Simulation summary

1. S on O's site near the interface of amorphous HfO2 on monolayer MoS2, 1.4 Å into the amorphous HfO2 from interface 2, at a site bonded to 3 Hf: HSE06+D3(BJ) (remark: one site in one model; its depth differs with its charge) net spin moment, q = +4 0.00 μB, closest-neighbor bond length of the S atom, to O, charge state +4 1.545 Å, IAO charge on the sulfur atom (q = +4) 0.51 e
2. interstitial O near the Si(110)/SiO$_{2}$ interface, 9.3 Å into the Si from interface 1, bonded to 2 Si at charge 0: HSE06 hybrid DFT (remark: one site in one model) net spin moment, q = 0 0.00 μB, closest-neighbor bond length of the O atom, to Si, charge state 0 1.614 Å, IAO charge on the oxygen atom (q = 0) -0.92 e
3. O vacancy with 2 N in place of 2 O beside it near the interface of orthorhombic Hf0.5Zr0.5O2(100) on amorphous Al2O3, 0.7 Å into the amorphous Al2O3 from interface 1: HSE06 hybrid DFT (remark: one site in one model) net spin moment, q = 0 0.00 μB
4. N on O's site near the interface of SiO2 on the polar faces of 4H-SiC, 0.9 Å into the amorphous SiO2 from interface 1, the Si face, (0001), of 4H-SiC against SiO2, at a site bonded to 2 Si: HSE06 hybrid DFT (remark: one site in one model; its rebonding leaves an atom further out short of a bond) net spin moment, q = +1 0.00 μB, closest-neighbor bond length of the N atom, to C, charge state +1 1.552 Å, IAO charge on the nitrogen atom (q = +1) -0.84 e
5. •N≡Ga3 dangling bond with an added F, near the interface of Al$_{2}$SiO$_{5}$ on GaN(0001), 1.2 Å into the GaN from interface 2, the N face, (000-1), of GaN against Al2SiO5: HSE06 hybrid DFT (remark: one site in one model) net spin moment, q = +1 1 μB, closest-neighbor bond length of the F atom, to N, charge state +1 1.435 Å, IAO charge on the fluorine atom (q = +1) -0.20 e, largest atomic Hirshfeld spin population, on N, charge state +1 0.73 μB
6. near-interface H interstitial in the o-HfO$_{2}$(100)/a-SiO$_{2}$ stack, 0.7 Å into the amorphous SiO2 from interface 1, bonded to 1 O at charge +1, bonded to 1 Si at charge -1: HSE06 hybrid DFT (remark: one site in one model) net spin moment, q = 0 1 μB, closest-neighbor bond length of the H atom, to Si, charge state 0 1.476 Å, IAO charge on the hydrogen atom (q = 0) -0.16 e, largest atomic Hirshfeld spin population, on O, charge state 0 0.79 μB
7. (V_O + S) near the interface of β-Ga$_{2}$O$_{3}$($\bar{2}$01) with overlying amorphous Al$_{2}$O$_{3}$, 1.1 Å into the β-Ga2O3 from interface 1: HSE06 hybrid DFT (remark: one site in one model) net spin moment, q = +1 1 μB, closest-neighbor bond length of the S atom, to Ga, charge state +1 2.218 Å, IAO charge on the sulfur atom (q = +1) 0.13 e, largest atomic Hirshfeld spin population, on S, charge state +1 0.63 μB
8. Al on Zr's site near the interface of amorphous ZrO2 on amorphous Al2O3, 1.3 Å into the amorphous ZrO2 from interface 1, at a site bonded to 7 O: HSE06 hybrid DFT (remark: one site in one model) net spin moment, q = 0 1 μB, closest-neighbor bond length of the Al atom, to O, charge state 0 1.748 Å, IAO charge on the aluminum atom (q = 0) 1.29 e, largest atomic Hirshfeld spin population, on O, charge state 0 0.59 μB
9. C_i point defect near the interface of a-Al$_{2}$O$_{3}$ on a-InGaZn$_{4}$O$_{7}$, 1.8 Å into the amorphous InGaZn4O7 from interface 1, bonded to 3 O at charge +4, bonded to 1 O + 2 Zn at charge 0: HSE06 hybrid DFT (remark: one site in one model) net spin moment, q = +1 1 μB, closest-neighbor bond length of the C atom, to O, charge state +1 1.198 Å, IAO charge on the carbon atom (q = +1) -0.27 e, largest atomic Hirshfeld spin population, on C, charge state +1 0.39 μB
10. a regular As-As bond with added 2 F near the interface of Al2O3 on As-terminated In0.5Ga0.5As(001), 1.2 Å into the In0.5Ga0.5As from interface 2, the lower As-terminated (001) face of In0.5Ga0.5As against Al2O3: HSE06 hybrid DFT (remark: one site in one model; the passivant doesn't stay bonded at the defect) net spin moment, q = -2 0.00 μB
11. Si on Ga's site with added H near the interface of Si3N4 on the polar faces of GaN, 0.8 Å into the GaN from interface 1, the Ga face, (0001), of GaN against Si3N4: HSE06 hybrid DFT (remark: one site in one model; its depth differs with its charge) net spin moment, q = +2 0.00 μB
12. interstitial Zn near the interface of amorphous SiO2 on amorphous InGaZnO4 (model 2), 3.9 Å into the amorphous SiO2 from interface 2, bonded to 3 O at charge +2, unbonded at charge 0: HSE06 hybrid DFT (remark: one site in one model; its depth differs with its charge) net spin moment, q = +2 0.00 μB, closest-neighbor bond length of the Zn atom, to O, charge state +2 1.811 Å, IAO charge on the zinc atom (q = +2) 1.52 e